{"formula": "Ni-decorated Σ9 (221)[1-10] symmetric tilt grain boundary in fcc Rh", "case": "dopant on Rh site, 4.62 dopant atoms/nm²", "xc": "DFT (PBEsol)", "remark": "the functionals differ on the solute's moment", "magnetic moment of the Ni solute [μB]": 0.00}